At the r²SCAN molecular dynamics level, one impact of a neutral 25 eV Ar atom on rearranged form of amorphous Si3N4 with NH2 and NH (incident along the normal, aimed at a point 0.1 Å from the highest Si atom, on a line that passes 0.60 Å from H 0.7 Å above the top and 0.66 Å from N at the top, slab at 0 K) (remark: the total energy wasn't well conserved; one trajectory, not a mean; a learned potential made the glass) shows an energy of the most energetic Si recoil in the target of 0.96 eV, an energy of the most energetic N recoil in the target of 10.80 eV and an energy of the most energetic H recoil in the target of 2.95 eV.